Simulation summary

According to PET-OMat-S+D3(BJ) (machine-learned potential), cubic CsGeBr3 [Pm-3m] has a volume per atom of 34.0 Å^3/atom.